## monoclinic HfO2 (space group P21/c), F on O's site next to a vacancy of O, on the O site with 4 Hf neighbours at a mean 2.20 Å and the O site with 3 Hf neighbours at a mean 2.08 Å, net spin 1 μB at charge +2 and 0 μB at charge +1, in a metastable form at charge +2
r²SCAN + one-dimensional multiphonon theory with HSE06 coupling results
remark: the pair isn't bound at some charges; from an extrapolated curve; other routes probably dominate; such values missed their lab check badly, and real capture can be far faster
direct multiphonon capture cross-section at 300 K (electron capture at charge +2): 2.7e-16 cm²